Simulation summary

gaseous Zn(SH)2; PBE0-D3(BJ); R(Zn-S), central atom-ligand: 2.144 Å; IAO atomic charge at the Zn center: 1.21 e; QTAIM charge on the central Zn: 0.87 e